Computed values

Formula & Space group & Case & Functional & Remark & γ_surf [J m⁻²] & lab value \\
\hline
(10-1)-oriented Sc4AuGa3 surface & Pm, No. 6 & - & r2SCAN+rVV10 & - & 1.64 & - \\
(01-12)-oriented WMo7 surface & R-3m, No. 166 & - & DFT-r2SCAN & - & 3.08 & - \\
(111)-oriented Cu2CdSiTe2S2 surface & Fmm2, No. 42 & - & r2SCAN+rVV10 & - & 0.47 & - \\
(100)-oriented La4Rh3 surface & I-43d, No. 220 & - & r2SCAN+rVV10 & perhaps lowered by a distortion & 1.07 & - \\
BaNd2ZnO5 & I4/mcm & (112) surface & r2SCAN+rVV10 & - & 1.33 & - \\
(311)-oriented cubic tricobalt tetraoxide surface & - & - & DFT-r2SCAN & - & 1.94 & - \\
(111)-oriented D03 Ta3W surface & Fm-3m, No. 225 & - & r2SCAN+rVV10 & - & 3.50 & - \\
(01-2)-oriented PrBi7Sn6O24 surface & P1, No. 1 & - & DFT-r2SCAN & may be polar & 1.15 & - \\
ThAu2 & P6/mmm & (11-22) surface & r2SCAN+rVV10 & - & 1.44 & - \\
(111)-oriented Zr5N2 surface & C2/c, No. 15 & - & DFT-PBEsol & - & 2.15 & - \\
(310)-oriented beta-zirconium surface & Im-3m, No. 229 & - & DFT-r2SCAN & - & 1.58 & Zr (α (hcp), P63/mmc): mean surface energy = 1.9 J/m² \\
(10-10)-oriented Ti6GaSi surface & P-6m2, No. 187 & - & DFT-r2SCAN & - & 2.07 & - \\
(101)-oriented TiCoNi2 surface & P4/mmm, No. 123 & - & DFT-r2SCAN & - & 2.76 & - \\
(10-12)-oriented Cs3Bi2I6Br3 surface & P-3m1, No. 164 & - & r2SCAN+rVV10 & - & 0.20 & - \\
(001)-oriented ytterbium tetraboride surface & P4/mbm, No. 127 & - & r2SCAN+rVV10 & - & 2.75 & - \\
MoAl2 & P6222 & (11-20) surface & DFT-r2SCAN & perhaps lowered by a distortion & 1.74 & - \\
(01-13)-oriented Nd3MgIn2 surface & P-3m1, No. 164 & - & DFT-r2SCAN & - & 1.01 & - \\
(01-12)-oriented Ca3GeN3 surface & R-3, No. 148 & - & DFT-r2SCAN & - & 1.02 & - \\
CoNi7Si8 & P-1 & (02-1) surface, no spin & DFT-PBEsol & - & 2.17 & - \\
(0001)-oriented Cu7Ge surface & P-6m2, No. 187 & - & DFT-r2SCAN & - & 1.32 & - \\
(001)-oriented CuGa3As2Se2 surface & P-4m2, No. 115 & - & r2SCAN+rVV10 & may be polar & 1.20 & - \\
(110)-oriented Tb2PdAg surface & P4/mmm, No. 123 & - & DFT-r2SCAN & - & 1.05 & - \\
(104)-oriented ErCu2Ge2 surface & I4/mmm, No. 139 & - & DFT-r2SCAN & - & 1.17 & - \\
(10-10)-oriented Y3Pt5 surface & P-62m, No. 189 & - & DFT-r2SCAN & - & 1.56 & - \\
(0001)-oriented SmAuCd surface & P-62m, No. 189 & - & DFT-r2SCAN & - & 1.11 & - \\
(101)-oriented tetraarsenic pentasulfide surface & P2_1/m, No. 11 & - & r2SCAN+rVV10 & - & 0.21 & - \\
BiO2 & C2/c & (110) surface & r2SCAN+rVV10 & - & 0.85 & - \\
(21-31)-oriented BaCu2Zn3 surface & P6/mmm, No. 191 & - & r2SCAN+rVV10 & - & 0.94 & - \\
HfTa11Si24 & C2 & (22-1) surface & DFT-r2SCAN & - & 2.27 & - \\
(010)-oriented Hf5ZrN5 surface & C2/m, No. 12 & - & DFT-r2SCAN & - & 1.68 & - \\
Y2Zn3 & Immm & (121) surface & DFT-r2SCAN & - & 1.16 & - \\
ScO & Pmmn & (031) surface & DFT-PBEsol & - & 0.94 & - \\